DFT results

the reaction N2H4* → 2 NH2* on Ru(10-15) precovered with 1.2 dmbd per nm², 1.69 nm² cell, dmbd: 2,3-dimethylbutadiene | r2SCAN+rVV10//rev-vdW-DF2 (remark: the same calculation in rev-vdW-DF2 missed its lab check on clean surfaces' barriers) | reaction barrier measured from the adsorbed reactant: 0.55 eV | activation barrier for the back reaction starting from separately adsorbed products: 3.24 eV